| crystal | symmetry | theory | result | experiment |
|---|---|---|---|---|
| chalcopyrite BeGeAs2 | - | hybrid DFT (HSE06) | computed lowest direct bandgap 1.69 eV | - |
| 3C-SiC | F-43m, #216 | DFT (r2SCAN) | computed lowest direct bandgap 5.04 eV | smallest direct gap 6.0 eV (cubic, 300 K) |
| PdAsSe | Pbcn, #60 | hybrid DFT (HSE06) | computed lowest direct bandgap 1.25 eV | - |
| NaCuF2 | R-3m, #166 | HSE06+D3 | computed lowest direct bandgap 4.97 eV; density 3.73 g/cm3; decomposition energy ΔE_d (compound minus competing phases) 137 meV per atom | - |
| Pb2Cd3O7 | Cmc2_1, #36 | hybrid DFT (HSE06) | computed lowest direct bandgap 0.74 eV | - |
| Bi2Ti2O7 | Cc, #9 | r²SCANh | computed lowest direct bandgap 3.67 eV; computed SOC-corrected band gap 3.49 eV; density 7.33 g/cm3; decomposition energy ΔE_d (compound minus competing phases) 20 meV per atom | Bi2Ti2O7 (Fd-3m): band gap 3.0 eV; Bi2Ti2O7 (pyrochlore, Fd-3m): band gap 2.8 eV (approximate) |
| Be2PoSe | I-42d, #122 | hybrid DFT (HSE06) | computed lowest direct bandgap 2.49 eV; density 6.15 g/cm3; decomposition energy ΔE_d (compound minus competing phases) 46 meV per atom | - |
| PbTa2O6 | Pnma, #62 | DFT-PBEsol | computed lowest direct bandgap 2.62 eV | - |